When the first intermediate in the aqueous cleavage of the Si-Si bond of SiH2(OH)-SiH(SiH3)2 (a cluster model of silicon) by F⁻ (3 further explicit waters, etchant at 1 mol/L, associative path; at this point: adduct) is calculated with B3LYP-D4/C-PCM, the Si–Si(leaving group) distance is 2.365 Å, the Si–F bond distance (new bond) is 1.794 Å and the new bond–leaving group bond angle is 88 deg.
When the second intermediate in the aqueous oxidation of the Si-Si bond of SiH2(OH)-Si(GeH3)3 (a cluster model of SiGe) by H2O2 (3 further explicit waters, etchant at 1 mol/L, multistep oxidation; at this point: adduct) is calculated with B3LYP-D4/C-PCM, the Si–Si(leaving group) distance is 2.351 Å.
When the first transition state in the aqueous cleavage of the Si-Si bond of Si(GeH3)2(OH)-SiH3 (a cluster model of SiGe) by water (3 further explicit waters, in pure water, direct path with no adduct; at this point: Si-O forms, Si-Si breaks and H transfer) is calculated with B3LYP-D4/C-PCM, the Si–Si(leaving group) distance is 3.469 Å, the imaginary frequency (absolute value) is 68 cm^-1, the forming Si–O bond distance is 1.702 Å and the ∠(incoming group···central atom–leaving group) is 170 deg.
We ran B3LYP-D4/C-PCM on the first transition state in the aqueous cleavage of the Si-Si bond of Si(SiH3)2(OH)-SiH3 (a cluster model of silicon) by OH⁻ (1 further explicit water, etchant at 1 mol/L, associative path; at this point: Si-O forms and H transfer) and found that its Si–Si(leaving group) distance is 2.342 Å, its imaginary frequency (absolute value) is 103 cm^-1, its forming Si–O bond distance is 2.560 Å and its ∠(incoming group···central atom–leaving group) is 77 deg.
When the second transition state in the aqueous cleavage of the Si-Si bond of SiH2(OH)-SiH2SiH3 (a cluster model of silicon) by HF (3 further explicit waters, etchant at 1 mol/L, associative path; at this point: Si-Si breaks) is calculated with B3LYP-D4/C-PCM, the Si–Si(leaving group) distance is 3.479 Å and the imaginary frequency (absolute value) is 57 cm^-1.
When the first intermediate in the aqueous cleavage of the Si-Si bond of Si(SiH3)2(OH)-SiH3 (a cluster model of silicon) by HF (1 further explicit water, etchant at 1 mol/L, associative path; at this point: adduct) is calculated with B3LYP-D4/C-PCM, the Si–Si(leaving group) distance is 2.436 Å, the Si–F bond distance (new bond) is 1.758 Å and the new bond–leaving group bond angle is 169 deg.
We ran B3LYP-D4/C-PCM on the first intermediate in the aqueous cleavage of the Si-Si bond of Si(SiH3)F2-SiH3 (a cluster model of silicon) by water (helped by F⁻) (3 further explicit waters, etchant at 1 mol/L, associative path; at this point: adduct) and found that its Si–Si(leaving group) distance is 2.355 Å, its Si–O bond distance (new bond) is 1.711 Å and its new bond–leaving group bond angle is 118 deg.
When the intermediate in the aqueous cleavage of the Si-Si bond of Si(OH)3-SiH3 (a cluster model of silicon) by HF (2 further explicit waters, etchant at 1 mol/L, associative path; at this point: adduct) is calculated with B3LYP-D4/C-PCM, the Si–Si(leaving group) distance is 2.353 Å, the Si–F bond distance (new bond) is 1.777 Å and the new bond–leaving group bond angle is 86 deg.
When the second transition state in the aqueous cleavage of the Si-Si bond of SiH2(OH)-SiH2PH2 (a cluster model of phosphorus-doped silicon) by water (3 further explicit waters, in pure water, direct path with no adduct; at this point: H transfer) is calculated with B3LYP-D4/C-PCM, the Si–Si(leaving group) distance is 3.980 Å and the imaginary frequency (absolute value) is 967 cm^-1.
We ran B3LYP-D4/C-PCM on the intermediate in the aqueous oxidation of the Si-Si bond of Si(OH)2-Si on an edge of a ten-atom cage cut from silicon and capped with H, as on a (100) face (a cluster model of silicon) by H2O2 (3 further explicit waters, etchant at 1 mol/L, multistep oxidation; at this point: adduct) and found that its Si–Si(leaving group) distance is 2.390 Å.
When the second intermediate in the aqueous cleavage of the Si-Si bond of SiH2(SiH3)-SiH3 (a cluster model of silicon) by F⁻ (1 further explicit water, etchant at 1 mol/L, associative path; at this point: with the bond broken and a new group on the center) is calculated with B3LYP-D4/C-PCM, the Si–Si(leaving group) distance is 3.648 Å, the Si–F bond distance (new bond) is 1.665 Å and the new bond–leaving group bond angle is 172 deg.
When the intermediate in the aqueous oxidation of the Si-Si bond of SiH2(OH)-SiH2CH3 (a cluster model of carbon-doped silicon) by HO2⁻ (3 further explicit waters, etchant at 1 mol/L, multistep oxidation; at this point: adduct) is calculated with B3LYP-D4/C-PCM, the Si–Si(leaving group) distance is 2.353 Å.
When the first transition state in the aqueous oxidation of the Si-Si bond of SiH-Si under the dimer of a nine-atom cage cut from Si(100) and capped with H (a cluster model of silicon) by H2O2 (3 further explicit waters, etchant at 1 mol/L, multistep oxidation; at this point: Si-O forms and 2 H transfers) is calculated with B3LYP-D4/C-PCM, the Si–Si(leaving group) distance is 2.373 Å and the imaginary frequency (absolute value) is 451 cm^-1.
When the gas-phase reaction Si(CH3)3(OCH3) + SiH(OSiH3)3 → Si(CH3)3(Si(OSiH3)3) + CH3OH (second reactant: a molecular model of a hydride; surface modeled: silica) is calculated with ωB97X-D3(BJ), the Si-Si distance (new bond in the first product) is 2.32 Å, the Si-Si Mayer bond order (new bond in the first product) is 0.89, the reaction-centre Si charge in the first product by Hirshfeld partitioning is 0.30 e, the H-O distance (new bond, second product) is 0.96 Å and the MBO(H–O) for the new bond in the second product is 0.98.
When the intermediate in the aqueous oxidation of the Si-Si bond of SiH2(OH)-SiH2BH3⁻ (a cluster model of boron-doped silicon) by HO2⁻ (3 further explicit waters, etchant at 1 mol/L, multistep oxidation; at this point: adduct) is calculated with B3LYP-D4/C-PCM (remark: continuum solvation is poor at so high a charge), the Si–Si(leaving group) distance is 2.374 Å.
When gaseous Si(SiH3)F⁺ (doublet, cation of: fluoro(silyl)silicon) is calculated with ωB97X-D3(BJ), the Si–Si interatomic distance is 2.490 Å, the centre-to-ligand Si–F distance is 1.564 Å and the F-Si-Si angle (at the central atom) is 107 degrees.